Simulation summary

When one CO2 molecule in hydrogenated amorphous silicon carbonitride (SiCN:H) with 21% H (modelled as Si46N32C26H28) (at one cell's bottleneck, in a ring of 10 Si, 6 C and 4 N atoms, centred 1.66 Å from the nearest atom of the undisturbed glass, closest contact O to H 2.18 Å) is calculated with transition-state theory on r2SCAN+rVV10 (remark: not checked against measurements; the glass is a bond-switching model; for the intact gas, which may also react with the glass; uncertain by an order of magnitude or more; a real film may be far more permeable), the log₁₀ gas permeability in mol·m/(m²·s·Pa), that cell, dilute limit, 25 °C is -22.8, the log₁₀ gas permeability in mol·m/(m²·s·Pa), that cell, dilute limit, 200 °C is -20.0 and the log₁₀ gas permeability in mol·m/(m²·s·Pa), that cell, dilute limit, 400 °C is -18.5.
We ran r2SCAN + Landauer transport on the W/Ti/W structure with (110)-oriented bcc W on both sides of 7 monolayers of (0001)-oriented hcp Ti (listed from the bottom up, matched at 15:14:15 surface cells, strained by up to 1.3%, close-packed rows parallel) (remark: this method missed its lab check on sharp joins of pure metals; an idealized interface) and found that its area-specific resistance is 4.70 fΩ m², its mean electron reflection probability is 79.2 % and its areal Landauer conductance is 0.1685 ×10¹⁵ S/m².
When the gas-phase reaction HfCl4 + cyclo[NHSiH2NHSiH2] → Hf(NHSiH2NHSiH2Cl)Cl3 (second reactant: a molecular model of a silazane ring of two Si; surface modeled: silicon nitride) is calculated with transition-state theory with Eckart tunneling on ωB97M-V//ωB97X-D3(BJ) (remark: not checked against measurements; a structure keeps a stray imaginary mode; overstated, as the saddle lies below the reactants), the common logarithm of the limiting high-pressure reaction probability per collision at 100 °C is -2.7, the common logarithm of the limiting high-pressure reaction probability per collision at 200 °C is -3.3, the common logarithm of the limiting high-pressure reaction probability per collision at 300 °C is -3.7 and the common logarithm of the limiting high-pressure reaction probability per collision at 400 °C is -3.9.
When Bi substituting for Sn in free-standing monolayer 1T-SnSe₂ is calculated with HSE (remark: the defect holds the carrier little better than the perfect sheet does; such values missed their lab check), the (+2/+1) CTL above the VBM is -0.60 eV, the (+2/+1) CTL below the CBM is 2.12 eV and the ε(+2/+1) − E_vac is -7.18 eV.
We ran r2SCAN+rVV10 on an F atom (bonded to Ti, and to Al of the surface; one of 2 alike) of intact adsorbed TiF4 on clean (110) surface of RuAl (coverage 1.00 per nm²) and found that its F-Ti bond distance is 2.02 angstrom, its interatomic distance of the F-Al bond (adsorbate to substrate) is 1.85 angstrom and its vertical offset Δz from the highest non-H atom of the pre-adsorption surface is 2.0 angstrom.
When the band of the antisymmetric deformation of CH3 bonded to N (12 modes per cell) at the reacting site after the step O-H* + Hf(NMe2)4 → O-Hf(NMe2)3* + HNMe2 on OH/H-terminated Ge(100)-(2×1) (one of each per dimer, all OH on the same side of the dimer row) (1.3 nm² cell) is calculated with GGA-PBEsol (remark: not checked against measurements; the product may have lower forms), the out-of-plane IR intensity per cell is 24 km/mol.
We ran LC-ωPBE-D3(BJ)/SMD//B3LYP-D4 on the aqueous cleavage of the Si-H bond of Si(SiH3)3-H (a cluster model of silicon) by HF with H3O⁺ (3 further explicit waters, etchant at 1 mol/L, its parts already together, direct path with no adduct) (remark: this method missed its lab check; the change with temperature is unreliable) and found that its log10 of the reaction rate per bond in 1/s from the Eyring equation at 80 °C with the preassociated etchant complex at 1 M is -6.0.
When Pb segregated at the Σ5 (310)[001] symmetric tilt grain boundary in fcc Cu (substituting for Cu 1.1 Å from the boundary plane, one solute atom per 0.81 nm²) is calculated with r²SCAN (remark: this method missed its lab check), the segregation energy ΔE_seg from a bulk Cu substitutional site (negative if bound) is -0.71 eV.
We ran transition-state theory on rev-vdW-DF2//r2SCAN+rVV10 on the reaction Mo(NMe2)4 → Mo(NMe2)3* + NMe2* (Mo(NMe2)4 = tetrakis(dimethylamido)molybdenum) at a full inhibitor layer of butanethiol (bound by BuSH → C4H9* + S* + ½ H2; 2.7 per nm²), less one molecule per cell, on bare W(110) (1.48 nm² cell, gas at 10 Pa) (remark: not checked against measurements; from a constrained structure, not a true saddle; its electronic state is in doubt; the inhibitors move aside, over an unknown barrier; the top may be a constrained point on the way into the layer; with estimated vibrations) and found that its lg(r_net / s⁻¹) per site, competing pathways excluded, T = 150 °C is -9.9, its lg(r_net / s⁻¹) per site, competing pathways excluded, T = 250 °C is -9.1 and its lg(r_net / s⁻¹) per site, competing pathways excluded, T = 350 °C is -8.5.
We ran r²SCAN on P substituting for O at the I2 intrinsic stacking fault on (0001) in ZnO [#186] (charge -1) and found that its Bader charge of P at the site nearest the fault plane is -0.96 e, its d_min(P–X) at the site nearest the fault plane, X = any neighboring atom is 2.206 angstrom, its phosphorus Bader net charge away from the fault (bulk-like site) is -0.99 e and its shortest interatomic distance to P at a site far from the fault is 2.206 angstrom.
We ran PBEsol on HSE06 geometries on a Ni interstitial defect in wurtzite GaN [#186] (charge +2, spin 1, about C3v symmetry, nucleus: Ga with 4 N at 1.93 to 2.01 Å, 4.07 Å from the atom with the most spin, mean of 3 alike) (remark: the isotropic part lacks core polarization) and found that its ⁶⁹Ga isotropic hyperfine coupling is 34.8 MHz and its dipolar hyperfine coupling T(⁶⁹Ga) (A∥ = A_iso + 2T) is 5.38 MHz.
We ran r2SCAN+rVV10 on one Na atom on free-standing monolayer h-BN with a four-atom hole (one N and its three neighbours) (at the transition state for passing through) and found that its magnitude of z relative to the sheet midplane is 0.57 angstrom, its Bader charge of Na is 0.90 e, its m_Hirshfeld(Na) is 0.00 Bohr magnetons, its total spin moment M_tot is 1 Bohr magnetons, its d_min(Na–N) is 2.44 angstrom and its d_min(Na–B) is 2.78 angstrom.
When the reaction TiF4(g) + 4 SiH4(g) → TiSi2(s) + 2 SiF2(g) + 8 H2(g) is calculated with ωB97M-V with measured sublimation enthalpies and rev-vdW-DF2's formation energy of the solid (remark: this method missed its lab check), the ΔH(298 K) of reaction is 0.48 eV.
When the reaction Si-O + H2O → Si-OH + H-O of one molecule with one Si-O bond in bridged organosilica glass (SiCOH) with 25% CH₂ and 75% O bridges (simulated as Si₃₂C₁₆O₄₈H₃₂) (at one 1.64 Å bond picked as typical, with the attacked Si bonded to 2 O and 2 C, and the leaving O to 2 Si at an angle of 131° to the bond) is calculated with PBE0-D3(BJ) on r2SCAN+rVV10 geometries (remark: barely checked against measurements; the glass is a bond-switching model; probably about 0.2 eV too low, to judge by coupled cluster on molecules; the highest of 2 saddles), the energy of the activated complex relative to the free gas and the bare glass is 1.47 eV and the activation energy relative to the molecule's lowest-energy state next to the bond is 2.01 eV.
We ran DFT-LDA on wz-ZnO:Li,Ga with 8.33% Li and 8.33% Ga as percentages of all cation sites (stress-free, one quasi-random Zn40Li4Ga4O48 cell, single domain) (remark: the same calculation in r2SCAN+rVV10 missed its lab check) and found that its piezoelectric coefficient d33 is 12.8 pm/V, its piezoelectric coefficient d31 is -6.2 pm/V, its piezoelectric coefficient d15 is -13.5 pm/V and its d33,f (clamped film, along c) is 6.34 pm/V.
We ran r2SCAN+rVV10//rev-vdW-DF2 on CH₂C(O)CHC(CH₂)O* dissociation to CH₂CCHC(CH₂)O* + O* at the (111) surface of molybdenum (remark: not checked against measurements) and found that its reaction energy with each species adsorbed separately is -0.90 eV.
When As substituting for Si at the coincidence interface of C54 TiSi2(001) with Ti-terminated TiN(111) (one solute atom per 1.38 nm², matched at 7:19 surface cells, rotated by 4.2°, TiN strained by -3.1% and -3.6%, with a the shortest axis and c the longest) is calculated with GGA-PBEsol (remark: the same calculation in r2SCAN missed its lab check; an idealized interface, with no sites tried inside the TiN; the host has moments that may be an artifact; the interface was relaxed in a higher electronic state; the conductor would break within itself first), the free-surface minus interface segregation energy per solute atom (Rice-Wang, negative = embrittling), with the solute on the TiSi₂ fracture surface is -0.07 eV.
We ran ωB97M-V//ωB97X-D3(BJ) on the gas-phase dissociation ZrCl(OH)2 → Zr(OH)2 + Cl (remark: not checked against measurements; a ground state's spin is unsure) and found that its BDE(0 K) is 5.52 eV.
When the gas-phase reaction Si(NHiPr)(NMe2)3 → Si(NH2)(NMe2)3 + propene is calculated with transition-state theory on ωB97M-V//PBE0-D3(BJ) (remark: not checked against measurements), the log10(k∞/s⁻¹) at 200 °C is -19.2, the log10(k∞/s⁻¹) at 300 °C is -13.5 and the log10(k∞/s⁻¹) at 400 °C is -9.5.
We ran PBE0-D3(BJ)//ωB97X-D3(BJ) on the gas-phase dissociation HtBu-amd → (CH3)2CNC(CH3)NHC(CH3)3 + CH3 (parent molecule: N,N'-di-tert-butylacetamidine) (remark: not checked against measurements) and found that its BDE(0 K) is 2.92 eV.
We ran HSE on a Br substitutional on O in alpha-Al₂O₃ (net spin 2 μB at charge +3 and 1 μB at charge +2) (remark: one charge is never the lowest (negative U); the spin is unsure) and found that its ΔQ in the one-dimensional configuration coordinate diagram (+3/+2) is 2.03 amu^½ Å and its max. atomic displacement, +3/+2 is 0.18 angstrom.
When an In atom (bonded to 5 O and 1 H; to 6 O without the defect; 1.91 Å from the defect) at an O vacancy holding one H (charge +1; as H on metal; the missing O was bonded to 3 In; nearest metals In at 1.9 Å, In at 2.0 Å, In at 2.9 Å, In at 3.6 Å and In at 3.7 Å) in amorphous In2O3 is calculated with LAK on r2SCAN geometries (remark: such values missed their lab check, which had only other elements; a learned potential made the glass), the ¹¹⁵In quadrupolar coupling constant C_Q is 148 MHz.
When HCOO adsorbed on Rh(111) precovered with 3.0 CH2CHCH2 per nm² (1.01 nm² cell) is calculated with rev-vdW-DF2 (remark: this method missed its lab check on clean surfaces), the formation energy (gas-phase references: H₂O, CH₄, H₂) is 1.06 eV and the ΔΔE_ads vs. clean surface (positive = weaker binding) is -0.07 eV.
When ruthenium impurity atoms dissolved in TaN [#187] (rich limits set by the pure elements or spontaneous vacancies, ignoring other compounds) is calculated with PBEsol on r2SCAN geometries (remark: the same calculation in r2SCAN missed its lab check), the equilibrium Ea for Ta-vacancy-assisted diffusion from the ground-state site, Ta-rich is 6.27 eV and the equilibrium Ea for Ta-vacancy-assisted diffusion from the ground-state site, N-rich is 3.60 eV.
We ran B3LYP-D4/C-PCM on Sn(OH)₃-NHSn(OH)₃ dissolved in water (before any attack on the bond shown by the dash) and found that its Sn–N distance to the leaving group is 2.005 angstrom.
When an In atom (bonded to 5 O and 1 H; to 5 O without the defect; 2.11 Å from the defect) at an O vacancy holding two H (charge 0; as two H on metals; the missing O was bonded to 3 In and 1 Ga; nearest metals Ga at 1.9 Å, In at 2.3 Å, In at 2.4 Å, In at 2.8 Å and In at 3.6 Å) in reduced-density amorphous InGaZnO₄ (ρ = 5.53 g cm⁻³) is calculated with r²SCAN (remark: such values missed their lab check, which had only other elements; a learned potential made the glass; includes a lasting rearrangement of the glass), the ¹¹⁵In quadrupolar coupling constant C_Q is 272 MHz and the asymmetry parameter of the nuclear quadrupole interaction is 0.60.
We ran ωB97M-V//ωB97X-D3(BJ) on the gas-phase dissociation SiMe2(OSiH3) → SiMe2 + SiH3O (remark: not checked against measurements) and found that its BDE(0 K) is 4.39 eV.
We ran r2SCAN+rVV10//rev-vdW-DF2 on an adlayer of CH on Si-terminated ZrSi2(021) (axes c < a < b) (0.92 nm² cell) (remark: not checked against measurements) and found that its mean energy of formation per adsorbate from CH₄(g) and H₂(g) at 1.1 per nm² is 0.73 eV, its mean energy of formation per adsorbate from CH₄(g) and H₂(g) at 4.4 per nm² is 0.94 eV and its mean energy of formation per adsorbate from CH₄(g) and H₂(g) at 6.6 per nm² is 1.24 eV.
When an MFM capacitor at V = 0 (film: Pca21 HfO₂ (001), both electrodes: TaN (111) with N termination) (8 cation planes thick, rock-salt TaN strained to fit the film, abrupt single-domain model, polarization counted from cubic fluorite, planes counted from the interface that the polarization points away from) is calculated with r2SCAN+rVV10 (remark: not checked against measurements; an electrode reconstructed), the mean Bader charge per cation in cation plane 1 is 2.62 e, the mean Bader charge per cation in cation plane 2 is 2.65 e, the mean Bader charge per cation in cation plane 3 is 2.65 e, the mean Bader charge per cation in cation plane 4 is 2.65 e, the mean Bader charge per cation in cation plane 5 is 2.65 e and the mean Bader charge per cation in cation plane 6 is 2.66 e.
We ran HSE06 on r2SCAN geometries on an O atom (bonded to 2 In and 2 Zn; 3.01 Å from the defect) at interstitial H (charge -1; as H on metal; nearest metals Zn at 1.7 Å, In at 2.0 Å, Zn at 2.4 Å, Ga at 3.2 Å and In at 3.2 Å) in amorphous multicomponent oxide with In, Ga and Zn cations in a mole ratio of 4:2:3 (remark: such values missed their lab check; a learned potential made the glass; usually not the lowest form at this charge) and found that its C_Q(¹⁷O) is -0.55 MHz.
We ran r2SCAN + SOC + Boltzmann transport with a constant mean free path on YB₂C₂ [#127] (r2SCAN structure) (remark: the same calculation in r2SCAN missed its lab check) and found that its apparent charge-carrier density from the modulus of the mean Hall constant at 295 K is 2.26 ×10²² cm⁻³ and its μH/λ at 295 K (mean free path λ in nm) is 1.86 cm²/Vs.
We ran CCSD(T)//PBE0-D3(BJ) on the gas-phase reaction Bi(OMe)3 + NH3 → Bi(NH2)(OMe)2 + MeOH (remark: not checked against measurements) and found that its ΔH_298K for the reaction is 33.4 kJ/mol.